crystal	space group	system	method	remark	result
Ca2MgPt4Al3	P-4m2	Pb substituting for Mg, 1 in 4	AM05	-	density of states within about 0.4 eV of the Fermi level 0.483 states/eV per atom
SrCa4MgO6	C2/m	-	HSE06+BSE	-	refractive index at 589 nm with excitons 1.981
tetragonal ScAsS	P4/nmm	(100) face, 5.5 Å slab	DFT (LDA)	-	work function 5.13 eV
trigonal CdTiTeO6	P312	-	HSEsol	-	electron effective mass 0.47 m_e
monoclinic BaCuBSe3	C2/m	(001) face, 7.1 Å slab	DFT-HSE06	-	electron affinity 2.82 eV
hexagonal BaNi4Ga6	P-6m2	neutral H interstitial defect, 33-atom supercell	HISS	-	density of states within about 0.4 eV of the Fermi level 0.271 states/eV per atom
tetragonal copper zinc tin sulfide	I-4	Mn atom occupying a Zn lattice site, 1 in every 4 substituted	r2SCAN+rVV10	-	substitution energy -0.26 eV
trigonal ordered CdS0.5Te0.5	P3m1	Sb atom occupying a S lattice site (site 2 of 3), 1 in every 9 substituted	r2SCAN+D4	doubtful: it includes the strain energy of another functional's geometry	substitution energy 2.27 eV
cubic Ti6Ir7Al16	Fm-3m	neutral vacancy on the Ir sublattice (site 2 of 2), 29-atom simulation cell, with respect to the elemental phases	r2SCAN-L	-	formation energy 3.46 eV
monoclinic InGa2Te3	C2/m	two-dimensional structure, 2 monolayers	DFT (LDA)	-	ionization potential 5.24 eV
tetragonal Sr2Fe2OSe2F2	I4/mmm	(100) face, 6.0 Å slab	DFT-PBEsol	-	mean distance to the nearest neighbour 2.282 Å; distance between the film's outermost nuclei 5.667 Å; shortest distance between two atoms 1.916 Å
Sc3RhNi2Sn3	P-62m	-	r2SCAN+rVV10	-	density of states within about 0.2 eV of the Fermi level 0.364 states/eV per atom